compound	symmetry	case	theory	result
K2TeCl4	P4/mmm, tetragonal	-	GGA-PBE	magnetization M 0.00 Bohr magnetons per atom
Co3Si7	Im-3m, cubic	spin-restricted	r²SCAN	calculated Eg^dir 0.36 eV
SrZn2As2	P-3m1, trigonal	start: r²SCAN	GW (G₀W₀@r²SCAN)	calculated band-gap energy 1.33 eV
Y3Pd9B2	P4/mmm, tetragonal	-	r²SCAN	current spin polarisation (positive for majority spin) 0.0 %; minimum plasma frequency over all directions 2.20 eV; ħω_p (largest principal component) 3.44 eV; product of bulk resistivity and electron mean free path 17.9 10⁻¹⁶ Ω m²; ρ × λ (best axis) 15.0 10⁻¹⁶ Ω m²; resistivity times electron mean free path along the axis where the product is largest 29.4 10⁻¹⁶ Ω m²
titanium diantimonide (TiSb2)	I4/mcm, tetragonal	-	r²SCAN	ρ 7.40 g/cm^3; signed distance to the hull of all other phases (positive above) -39 meV atom⁻¹; total DOS at the Fermi energy 0.18 per eV per atom
Tl2InSb	P4/nmm, tetragonal	-	r²SCAN	mean atomic volume 30.0 A^3/atom
Na2Sn2I3Br3	R3, rhombohedral	-	HSE	calculated band-gap energy 2.30 eV
MoGe	P213	-	GGA-PBEsol	line resistivity at 8 nm linewidth and 300 K (square cross-section) 82.9 μΩ cm